{"formula": "dissociative (e,2e) ionization of gas-phase W(CF3)Cl5 to CF3⁺ and neutral WCl5", "xc": "PBE0-D3(BJ)//ωB97X-D3(BJ)", "remark": "not checked against measurements", "thermochemical threshold energy at 0 K [eV]": 9.87}
{"formula": "gas-phase dissociative electron attachment e⁻ + RhCp(CO)2 → Rh(CO)2 + Cp⁻", "xc": "r²SCAN-D4//ωB97X-D3(BJ)", "remark": "not checked against measurements", "thermochemical threshold energy at 0 K [eV]": 2.04}
{"formula": "the gas-phase dissociative ionization e⁻ + IrCp(C2Me2)(CO) → IrCp(CO) + MeC≡CMe⁺ + 2 e⁻", "case": "C2Me2: 2-butyne", "xc": "B2GP-PLYP-D3(BJ)//ωB97X-D3(BJ)", "remark": "not checked against measurements; a ground state's spin is unsure", "thermochemical threshold energy at 0 K [eV]": 12.17}
{"formula": "electron attachment to an isolated RuCl3(OH) molecule with dissociation into neutral RuCl3 and the OH⁻ anion", "xc": "PBE0-D3(BJ)//ωB97X-D3(BJ)", "remark": "not checked against measurements", "thermochemical threshold energy at 0 K [eV]": 0.93}
{"formula": "electron-induced heterolytic dissociation IrF2(NH2) → IrF2⁻ + NH2⁺ in the gas phase", "xc": "ωB97M-V//ωB97X-D3(BJ)", "remark": "not checked against measurements", "thermochemical threshold energy at 0 K [eV]": 11.06}
{"formula": "gas-phase dissociative electron attachment e⁻ + PtMe3(OH) → PtMe3⁻ + OH", "xc": "B2GP-PLYP-D3(BJ)//ωB97X-D3(BJ)", "remark": "not checked against measurements", "thermochemical threshold energy at 0 K [eV]": 1.20}
{"formula": "the gas-phase dissociative ionization e⁻ + HfF4(PMe3) → HfF3(PMe3)⁺ + F + 2 e⁻", "xc": "B2GP-PLYP-D3(BJ)//ωB97X-D3(BJ)", "remark": "not checked against measurements", "thermochemical threshold energy at 0 K [eV]": 12.23}
{"formula": "the gas-phase dissociative electron attachment e⁻ + FeCl2(CO) → FeCl(CO) + Cl⁻", "xc": "r²SCAN-D4//ωB97X-D3(BJ)", "remark": "not checked against measurements", "thermochemical threshold energy at 0 K [eV]": -0.21}
{"formula": "gas-phase electron-impact dissociative ionization e + TiOBr → TiO⁺ + Br + 2e", "xc": "ωB97M-V//ωB97X-D3(BJ)", "remark": "not checked against measurements", "thermochemical threshold energy at 0 K [eV]": 10.79}
{"formula": "gas-phase dissociative electron attachment e⁻ + Rh(allyl)(CO) → Rh(allyl)⁻ + CO", "xc": "PBE0-D3(BJ)//ωB97X-D3(BJ)", "remark": "not checked against measurements", "thermochemical threshold energy at 0 K [eV]": 1.84}
{"formula": "dissociative electron ionisation of an isolated YCl2I molecule giving neutral YClI, Cl⁺ and 2 outgoing electrons", "xc": "PBE0-D3(BJ)//ωB97X-D3(BJ)", "remark": "not checked against measurements", "thermochemical threshold energy at 0 K [eV]": 18.23}
{"formula": "gas-phase electron-impact dissociative ionization e + NHBr2 → NBr2⁺ + H + 2e", "xc": "B2GP-PLYP-D3(BJ)//ωB97X-D3(BJ)", "remark": "not checked against measurements", "thermochemical threshold energy at 0 K [eV]": 12.90}
{"formula": "the gas-phase ion-pair formation e⁻ + RhCp(C2Me2) → Rh(C2Me2)⁺ + Cp⁻ + e⁻", "case": "C2Me2: 2-butyne", "xc": "r²SCAN-D4//ωB97X-D3(BJ)", "remark": "not checked against measurements; a ground state's spin is unsure", "thermochemical threshold energy at 0 K [eV]": 9.31}
{"formula": "gas-phase ion-pair formation e⁻ + InMeI2 → InI2⁻ + CH3⁺ + e⁻", "xc": "r²SCAN-D4//ωB97X-D3(BJ)", "remark": "not checked against measurements", "thermochemical threshold energy at 0 K [eV]": 9.22}
{"formula": "reaction TaClBr(g) + e⁻ → TaCl⁺(g) + Br⁻(g) + e⁻", "xc": "ωB97M-V//ωB97X-D3(BJ)", "remark": "not checked against measurements; a ground state's spin is unsure", "thermochemical threshold energy at 0 K [eV]": 8.54}
{"formula": "the gas-phase ion-pair formation e⁻ + Si(O)MeCl → SiMeCl⁺ + O⁻ + e⁻", "xc": "CCSD(T)//ωB97X-D3(BJ)", "remark": "not checked against measurements", "thermochemical threshold energy at 0 K [eV]": 13.34}
{"formula": "dissociative electron ionisation of an isolated SnH2(NH2) molecule giving neutral SnH(NH2), H⁺ and 2 outgoing electrons", "xc": "r²SCAN-D4//ωB97X-D3(BJ)", "remark": "not checked against measurements", "thermochemical threshold energy at 0 K [eV]": 15.20}
{"formula": "gas-phase dissociative electron attachment e⁻ + RuMe(CO) → Ru(CO)⁻ + CH3", "xc": "r²SCAN-D4//ωB97X-D3(BJ)", "remark": "not checked against measurements", "thermochemical threshold energy at 0 K [eV]": 1.06}
{"formula": "gas-phase dissociative ionization e⁻ + SiMe(NEt2) → Si(NEt2) + CH3⁺ + 2 e⁻", "xc": "CCSD(T)//ωB97X-D3(BJ)", "remark": "not checked against measurements", "thermochemical threshold energy at 0 K [eV]": 12.88}
{"formula": "gas-phase dissociative electron attachment e⁻ + AlMe2(nBu) → AlMe(nBu)⁻ + CH3", "xc": "PBE0-D3(BJ)//ωB97X-D3(BJ)", "remark": "not checked against measurements", "thermochemical threshold energy at 0 K [eV]": 2.56}
{"formula": "the gas-phase dissociative ionization e⁻ + AlMe3 → AlMe2⁺ + CH3 + 2 e⁻", "xc": "r²SCAN-D4//ωB97X-D3(BJ)", "remark": "not checked against measurements", "thermochemical threshold energy at 0 K [eV]": 9.51}
{"formula": "gas-phase dissociative electron attachment e⁻ + AlMe(NH2) → AlMe + NH2⁻", "xc": "CCSD(T)//ωB97X-D3(BJ)", "remark": "not checked against measurements", "thermochemical threshold energy at 0 K [eV]": 2.22}
{"formula": "gas-phase electron-impact dissociative ionization e + WF5Cl → WF4Cl⁺ + F + 2e", "xc": "B2GP-PLYP-D3(BJ)//ωB97X-D3(BJ)", "remark": "not checked against measurements", "thermochemical threshold energy at 0 K [eV]": 13.47}
{"formula": "gas-phase dissociative ionization e⁻ + EtCpH → C7H9 (SMILES C[CH]C1=CC=CC1) + H⁺ + 2 e⁻", "case": "parent molecule: 1-ethylcyclopentadiene", "xc": "CCSD(T)//ωB97X-D3(BJ)", "thermochemical threshold energy at 0 K [eV]": 16.99}
{"formula": "gas-phase dissociative ionization e⁻ + W(NtBu)2(NMe2)2 → W(NtBu)2(NMe2)⁺ + NMe2 + 2 e⁻", "xc": "B2GP-PLYP-D3(BJ)//ωB97X-D3(BJ)", "remark": "not checked against measurements", "thermochemical threshold energy at 0 K [eV]": 10.07}
{"formula": "gas-phase dissociative electron attachment e⁻ + PHMe2 → PMe2⁻ + H", "xc": "B2GP-PLYP-D3(BJ)//ωB97X-D3(BJ)", "remark": "not checked against measurements", "thermochemical threshold energy at 0 K [eV]": 2.77}
{"formula": "gas-phase dissociative ionization e⁻ + SiEtF2 → SiF2⁺ + C2H5 + 2 e⁻", "xc": "B2GP-PLYP-D3(BJ)//ωB97X-D3(BJ)", "remark": "not checked against measurements", "thermochemical threshold energy at 0 K [eV]": 12.27}
{"formula": "dissociative electron ionisation of an isolated GeF4(PH3) molecule giving neutral GeF3(PH3), F⁺ and 2 outgoing electrons", "xc": "r²SCAN-D4//ωB97X-D3(BJ)", "remark": "not checked against measurements", "thermochemical threshold energy at 0 K [eV]": 22.50}
{"formula": "gas-phase electron-impact dissociative ionization e + SnHCl → SnH⁺ + Cl + 2e", "xc": "B2GP-PLYP-D3(BJ)//ωB97X-D3(BJ)", "remark": "not checked against measurements", "thermochemical threshold energy at 0 K [eV]": 11.09}
{"formula": "gas-phase dissociative ionization e⁻ + TeHPh → TeH + Ph⁺ + 2 e⁻", "xc": "PBE0-D3(BJ)//ωB97X-D3(BJ)", "remark": "not checked against measurements", "thermochemical threshold energy at 0 K [eV]": 10.88}
{"formula": "the gas-phase dissociative ionization e⁻ + WMe4 → WMe3 + CH3⁺ + 2 e⁻", "xc": "ωB97M-V//ωB97X-D3(BJ)", "remark": "not checked against measurements", "thermochemical threshold energy at 0 K [eV]": 12.74}
{"formula": "electron-impact cracking of BH3(AsH3) gas to BH3⁺ + AsH3 + 2e⁻", "xc": "CCSD(T)//ωB97X-D3(BJ)", "remark": "not checked against measurements", "thermochemical threshold energy at 0 K [eV]": 12.59}